First-principles data

[r2SCAN-L] Sr2CuSi2O7 in P-421m: total magnetic moment per atom = 0.08 Bohr magnetons per atom
[DFT-PBEsol] AlIn4As2Sb3 in Cm: formation enthalpy = -0.13 eV atom⁻¹
[DFT-r2SCAN] ordered Si0.5Sn0.5 in P4322, (001) surface, d_slab = 5.9 Å, hydrogen termination: electron affinity = 3.27 eV
[r2SCAN-L] BaZnGe, slab cut parallel to the (11-20) plane, ~9 Å thick: IP = 2.96 eV
[TASK] Ba2CuN2 in I4/mmm: electronic density of states near the Fermi level (within about 0.2 eV) = 0.721 states/eV per atom
[DFT-HSE06] BaCaAg2As2 in P-3m1, Pb_Ag center, 1 out of 8 (remark: doubtful): M_tot per cell = 0.500 Bohr magnetons, highest spin moment of any atom = 0.063 Bohr magnetons
[SCAN+rVV10] Bi2SeO6 in Ccce, (110) surface, 5.3 Å thick: computed VBM–CBM gap = 3.38 eV
[DFT-HSE06] SbS2, Se_S center (next to 1 Sb) in a sheet, 1 out of 20 (remark: doubtful: the cells may differ in a second way, such as a distortion that only some of them made, so their differences needn't come from the stated change): energy of substitution = -0.04 eV
[optB86b-vdW] SrRu2SiP in I4mm, (100) surface, 6.2 Å thick: electronic density of states near the Fermi level (within about 0.2 eV) = 0.763 states/eV per atom
[r2SCAN+rVV10] HfVZrCrN4 in Pmm2: total magnetic moment per atom = 0.58 Bohr magnetons per atom
[DFT-PBEsol] TbAgTe2 in P-421m, (100) surface, 3.5 Å thick (remark: not the ground state): E_surf = 0.57 J/m2
[DFT-r2SCAN] CoPtNi2 in I4/mmm: electronic density of states near the Fermi level (within about 0.2 eV) = 1.046 states/eV per atom, average Fermi velocity = 3.164 10⁵ m/s, spin polarization near E_F = -72.33 %, highest spin moment of any atom = 1.992 Bohr magnetons